First-principles data

compound, space group, system, method, remark, result
Pt2SSe3, P3m1, "Sb substituting for Pt (next to 3 S and 3 Se), 1 in 8", DFT (LDA), -, density of states within about 0.4 eV of the Fermi level 0.286 states/eV per atom
MnAlB (010) surface, #12, d_slab = 4.4 Å, DFT (LDA), -, net moment 0.7 μB per atom
Hf3N2O3, Cmc21, "C substituting for N (3-fold site), 1 in 8", PET-OMat-S (machine-learned potential), -, substitution energy 4.2 eV
Co3Cu4 (11-20) surface, #160, d_slab = 3.7 Å, DFT-r2SCAN, -, mean distance to the nearest neighbour 2.364 Å; distance between the film's outermost nuclei 2.457 Å; shortest distance between two atoms 2.137 Å
TiMnRhGe, -, "film, in (110) orientation,, approximately 13 Å thick, with Si on the outermost Ge sites", DFT-PBEsol, -, net moment 0.2 μB per atom
Y3N2 (11-20) surface, #166, d_slab = 3.5 Å, DFT-HSE06, -, theoretical band gap 0.0 eV
La3Ru2Sn7, #10, -, rMS-RPBEl, -, density of states within about 0.4 eV of the Fermi level 0.618 states/eV per atom
NbMo2S2Se4, #8, "two-dimensional structure, 1L nanosheet", HSE12s, -, work function 5.8 eV
In2Al2P3Sb, R3m, "Sn substituting for Sb, 1 in 4", PET-MAD-S 1.6 (machine-learned potential), -, substitution energy 0.7 eV
Mg2Rh2Si, #127, "neutral interstitial C atom (C_{i}), 40-atom simulation cell", MS2, -, density of states within about 0.4 eV of the Fermi level 0.301 states/eV per atom
HfTiSiGe, P21/m, -, MACE-MPA-0 (machine-learned potential), -, volume 17 Å³ per atom
AuAg3In, R3m, -, vdW-DF2, doubtful: it includes the strain energy of another functional's geometry, energy of formation 0.2 eV per atom
TiNbCo4Al2, #123, -, rSCAN, -, net moment 0.4 μB per atom
Hf3ZrBi2P2 (11-20) surface, #156, d_slab = 3.8 Å, DFT-HSE06, -, work function 4.4 eV
LaNiO3, R-3c, "Bi substituting for Ni, 1 in 8", DFT-r2SCAN, -, lattice constant a 5.525 Å; lattice constant c 13.29 Å; mean distance from the doped site to its 6 nearest neighbours 2.133 Å; change in volume per atom 5.273 %
In2Al3BAs6, #8, "In-site Ga (GaIn) (site 2 of 2), sublattice concentration 1/6", r²SCAN+D3(BJ), -, substitution energy -0.4 eV